[r²SCAN+rVV10] amorphous SiO2 surface with 1.4 free OH/nm², etch step (*O)2SiF2 + H2O(g) → (*O)SiF2(OH) + *OH (H2O breaking the Si-O back bond; once the site has reacted with 1 HF), at the Si atom initially bonded to two F (1.58, 1.58 Å) and two O (1.59, 1.61 Å), 1.61 Å bond cleaved, 1.45 nm² surface cell (remark: not checked against measurements; one patch of a glass that a learned potential made; one site of one small amorphous model; the surface is metastable, as it has a lower form): adsorption energy before reaction (negative if bound) = -0.52 eV, reaction energy (from the separated reactants to the product) = -0.83 eV